compound  space group  system  theory  specific surface energy [J/m2]
W<sub>3</sub>FeB<sub>3</sub>  Cmcm, no. 63  (113)-oriented surface  DFT-r2SCAN  3.02